Computed values

MgO (space group Fm-3m), Hg on Mg's site, charge +1, spin 1/2, about D4h symmetry, nucleus: Mg with 6 O at 1.99 to 2.12 Å, 4.28 Å from the atom with the most spin, mean of 2 alike / HSE / ²⁵Mg quadrupolar coupling constant CQ -6.65 MHz / EFG asymmetry parameter η 0.00 / net spin within the atom's Voronoi cell -0.001 electrons